Computed values

crystal; symmetry; system; method; remark; result
HfZrTi2S8; P2; -; SevenNet-l3i5 (machine-learned potential); -; bulk modulus K 76 GPa
Au3 Na2; Immm; -; DFT (PBE); -; cell volume per atom 23.2 Å³/atom
Mo3 S1 Se5; -; nanosheet; DFT (PBE); -; "nearest-neighbor distance averaged over all atoms 2.483 Å; z_max − z_min of the atomic positions 3.389 Å; unit-cell parameter a 5.708 Å; average distance from Se to its 3 nearest neighbors 2.542 Å; average distance from S to its 3 nearest neighbors 2.410 Å"
chalcopyrite AgGaSe2; I-42d; (110) surface, 8.6 Å film; HSE06@PBE; -; ionization potential 6.40 eV
Si4 Ti1 W1; F222; tantalum substituting for titanium, sublattice concentration 1/6; AM05; doubtful: it includes the strain energy of another functional's geometry; energy of substitution 0.69 eV
Bi1 Ge2 Sb3 Se4 Te4; Cm; -; DFT (PBEsol); -; "volumetric mass density 6.306 g/cm3; nearest-neighbor distance averaged over all atoms 2.721 Å; unit-cell parameter a 12.98 Å; b lattice parameter 5.826 Å; c-axis lattice parameter 11.89 Å; β angle of the conventional unit cell 115.1 °"
Pt3 Se5 Te1; P3m1; neutral selenium vacancy defect (site 5 of 5), supercell size: 36 atoms, reference: pure elements; SevenNet-0 (machine-learned potential); doubtful: it includes the strain energy of another functional's geometry; formation enthalpy 0.42 eV
InAlAsSb; R3m; neutral H interstitial, 28-atom cell, from the pure elements; DFT (r2SCAN); doubtful: it includes the strain energy of another functional's geometry; formation enthalpy 0.72 eV
C15 Laves phase TaV2; -; -; DFT (PBEsol); -; average DOS within approximately ±0.4 eV of the Fermi level 1.320 states/eV per atom
Al1 B1 Sb2; R3m; gallium substituting for aluminum, sublattice concentration 1/7; DFT (PBEsol); -; average DOS within approximately ±0.4 eV of the Fermi level 0.095 states/eV per atom
ScIn2N3; Immm; -; DFT (PBEsol); -; "reciprocal of the direction-averaged inverse hole effective mass 0.426 mₑ; enthalpy of mixing ΔH_mix from the Fm-3m end members ScN and InN 52.03 meV atom⁻¹"
Al6 Ga1 P7; Cm; neutral phosphorus vacancy defect (site 3 of 7), 42-atom supercell; hybrid DFT (HSE06); doubtful; "cell spin magnetic moment 0.500 μ_B; largest local spin magnetic moment μ_spin 0.040 μ_B"